Simulation summary

ottemannite Sn2S3 (Pnma)
functional: HSE06+D3
formation energy from the elements: -0.52 eV atom⁻¹
measured: formation enthalpy = -63 kcal/mol (298 K)

Y5Bi3O12 (I213)
functional: r2SCAN
formation energy from the elements: -2.86 eV atom⁻¹

Sn$_3$Os$_4$Ru$_4$W$_{12}$Ta$_4$Ti$_3$ (#65)
functional: r2SCAN
formation energy from the elements: -0.31 eV atom⁻¹

CdCsP$_7$ (#146)
functional: r²SCANh
calculated band gap: 2.29 eV

BiRbO$_3$ (#221), compare: structure
functional: LDA against the same structure relaxed again
E − E$_{ref}$ (LDA, ref: lower-energy structure in the trial report): 64 meV atom⁻¹

Cd$_4$GeTeS$_5$ (#9)
functional: r2SCAN
mass density: 4.76 g/cm3
formation energy with respect to competing phases: -3 meV atom⁻¹
energy of cohesion: 2.94 eV atom⁻¹

LaCuW2O8 (P-1)
functional: r2SCAN
κ$_{ph}$,a (300 K, r2SCAN BTE): 1.85 W/mK
phonon thermal conductivity along b at 300 K from r²SCAN Boltzmann transport calculations: 1.76 W/mK
c-axis lattice thermal conductivity at 300 K from the Boltzmann transport equation with r2SCAN: 1.57 W/mK
r2SCAN BTE mean free path Λ$_{50}$ at 50% thermal conductivity accumulation at 300 K: 27.2 nm
directionally averaged lattice thermal conductivity κ$_l$ at 300 K for a monoisotopic composition (Peierls–Boltzmann equation, r2SCAN): 1.74 W/mK
r2SCAN BTE 4ph share of heat-carrying phonon scattering at T = 300 K: 16.5 %

Ca2GeO4 (Pnma)
functional: r2SCAN
ion-clamped dielectric constant (r²SCAN): 3.01

AgPbZrNbO6 (R3)
functional: r2SCAN
atomic volume: 13.3 Å3/atom

Rb2GeCl6 (Fm-3m)
functional: r²SCAN+rVV10
bulk modulus B$_0$: 19 GPa

RuTiTe (#216), temperature: 300, bands: hse06, carriers: holes, doping: 19
functional: AMSET without the carriers' screening of phonons (r²SCAN's bands fitted to HSE06's, with spin-orbit coupling)
μ$_h$ (AMSET, 300 K): 60 cm²/(V s)
second-best-axis μ$_p$ at 300 K computed with AMSET: 60 cm²/(V s)
fraction of hole scattering due to polar phonons in the pure crystal at 300 K: 75 %
Fröhlich scattering rate for holes in the pristine material at 300 K: 26.3 per ps
μ$_h$ (p = 10¹⁹ cm⁻³, 300 K, AMSET): 45 cm²/(V s)
AMSET-predicted p-type electrical conductivity at a carrier density of 10¹⁹ cm⁻³ and T = 300 K: 72 S/cm

Bi$_2$Pt$_2$Ba$_7$ (#44)
functional: r²SCAN+rVV10
mass density: 6.66 g/cm3
formation energy with respect to competing phases: 157 meV atom⁻¹
energy of cohesion: 3.75 eV atom⁻¹
DOS(E$_F$): 0.60 per eV per atom